formula & symmetry & system & functional & result \\
\hline
Li$_2$N$_2$Ti & P$\bar{3}$m1, No. 164 & - & DFT (r2SCAN) & density 3.41 g/cm³; energy above competing phases 22 meV/atom; cohesive energy 4.71 eV/atom \\
HfSe3 & P21/m & - & r2SCAN+rVV10 & lattice thermal conductivity in r2SCAN with dispersion forces at 300 K in the best direction 8.0 W/(m K) \\
Nb$_4$O$_{15}$Sr$_5$ & P$\bar{3}$m1, No. 164 & - & hybrid DFT (HSE06) & formation energy -3.0 eV per atom \\
As$_7$Ho$_2$Rh$_{12}$ & P$\bar{3}$, No. 147 & - & DFT (r2SCAN) & volume 16 Å³ per atom \\
AlFeNa$_2$O$_{12}$Si$_4$ (11$\bar{1}$) & C2, No. 5 & - & r2SCAN+U & surface energy 1.3 J/m² \\
Ga$_2$SnTe & I$\bar{4}$2d, No. 122 & - & DFT (r2SCAN) & volume 30 Å³ per atom \\
OTa$_6$ & C2/m, No. 12 & - & DFT (r2SCAN) & volume 16 Å³ per atom \\
scheelite-type hafnium germanate & - & - & strained cells' stresses (r2SCAN+rVV10) & longitudinal modulus, as AMSET was given it 386 GPa \\
Cu2ZnSiSe4 & Pmn21 & gap: own, wavelength: 589, thickness: 500 & r2SCAN with independent particles and r2SCANh's gap & spread of the onset of absorption between polarisations 0.25 eV; absorption coefficient at 589 nm 2.97 per μm; limiting solar efficiency of a film 500 nm thick 24.4 %; electronic permittivity by independent particles 7.30 \\
Ir$_4$PrSr & F$\bar{4}$3m, No. 216 & - & DFT (r2SCAN) & volume 19 Å³ per atom \\
Hg$_2$In$_2$Na (112) & I4/mmm, No. 139 & - & DFT (r2SCAN) & work function 3.7 eV \\
LaRuSi & P4/nmm, No. 129 & - & DFT-PBEsol & phonon-limited resistivity at 300 K along the best direction 34.05 μΩ cm; ratio of the highest to the lowest resistivity by direction 1.43; phonon-limited resistivity at 77 K by Ziman's formula 7.78 μΩ cm; rise of the phonon-limited resistivity with temperature at 300 K 0.358 % per K; Drude lifetime of the electrons at 300 K 8.9 fs; plasma energy in PBEsol 3.58 eV \\